Simulation summary

We ran r²SCAN on Sc3TaN4 in P63/mmc and found that its formation energy is -2.02 eV/atom.
We ran r²SCAN on YFe4Si2 in Pnnm and found that its formation energy is -0.39 eV/atom.
When Mn5Ge3 in P63/mcm is calculated with r²SCAN, the formation energy is -0.19 eV/atom.
When Zr2ZnIn3 in Cmmm is calculated with r²SCAN, the formation energy is -0.40 eV/atom.